{"compound": "SiO2(101) (α-cristobalite, OSiMe3: 2.4 nm⁻², OH: 2.4 nm⁻²)", "system": "C atom (in a molecule with no bond to the surface; bonded to 3 H and Hf) of intact adsorbed Hf(MeCp)2Me(OMe), coverage 0.61 per nm²", "method": "r2SCAN ΔSCF on r2SCAN+rVV10 geometries", "remark": "not checked against measurements; one of several forms of this termination", "core-level C 1s binding-energy shift (relative to C bonded to 3 H and Hf in gaseous Hf(MeCp)2Me(OMe)) [eV]": -0.70, "initial-state part of the C 1s shift (relative to C bonded to 3 H and Hf in gaseous Hf(MeCp)2Me(OMe)) [eV]": -0.11, "final-state (screening) part of the C 1s shift (relative to C bonded to 3 H and Hf in gaseous Hf(MeCp)2Me(OMe)) [eV]": -0.59}